According to DFT-r2SCAN, RhNi3Y2 (space group R-3m, No. 166) has a ρ × λ (worst axis) of 11.4 ×10⁻¹⁶ Ω m². At the DFT-r2SCAN level, MgSrBa2 (space group P4mm, No. 99) shows a plasma energy ħω_p of 2.19 eV, an rms electron group velocity at E_F of 3.27 ×10⁵ m/s, a λ × ρ_0 of 37.5 ×10⁻¹⁶ Ω m², a smallest principal plasma frequency of 1.27 eV, a maximum plasma energy ħω_p of 2.52 eV and a resistivity–mean free path product along the best axis of 30.2 ×10⁻¹⁶ Ω m². According to r²SCAN+U, CoV3O8 (space group P1) has a density-of-states mass of conduction electrons of 7.0 m0, a CB effective density of states at 300 K of 4.7e+20 cm⁻³, a splitting between the lowest CB and the next like-spin CB of 0.14 eV, a hole effective mass m_p* of 5.5 m0, a m_h* (DOS) of 6.7 m0 and a valence band effective density of states N_v at 300 K of 4.4e+20 cm⁻³. According to DFT-r2SCAN, Ga2CuSeS3 (space group P1, No. 1) has a magnetisation μ_0M of 0.074 T and a spin polarization at E_F of -67 %. According to DFT-r2SCAN, Ca3LaAl8 (space group R3m) has an average volume per atom of 22 Å³ per atom. According to DFT-r2SCAN, Rh2Ca3Sb3 (space group Cmcm, No. 63) has a D(E_F) of 0.44 per eV per atom. At the r²SCAN shifted to the HSE06 gap level, MgP (space group P42/mnm, No. 136) shows a computed absorption edge offset above E_g of 0.78 eV, an energy at which direct absorption first reaches 10 per micrometre of 2.79 eV, a 589 nm absorption coefficient due to k-conserving transitions of 0.51 per μm and a photovoltaic efficiency limit of a 0.5 μm film from direct optical transitions of 11.2 %. According to DFT-r2SCAN, PdCs2F4 (space group P4/mmm, No. 123) has an electron band mass of 5.30 m0.